First-principles data

Crystal  System  Method  Remark  Transition-state level on the energy profile, with the gas-phase reactant as zero [eV]
elementary step Si₂H₆_ad → 2 SiH₃_ad on Mo(110) with a Br precoverage of 3.6 × 10¹⁴ atoms/cm²  slab cell with a surface area of 1.12 nm²  rev-vdW-DF2  this method missed its lab check on clean surfaces' barriers; only an estimate, as no saddle converged; further bonds break past the saddle; the top lies below the separated reactants or products  -2.05
splitting of surface-bound CH₃CH₂OH into surface-bound CH₂CH₂OH and one H adatom on Ru(0001) with C6H5C2H5 preadsorbed at an areal density of 1.3 nm⁻²  1.59 nm² cell, PhEt: ethylbenzene  rev-vdW-DF2  this method missed its lab check on clean surfaces' barriers; any barrier to entering the layer is left out  0.13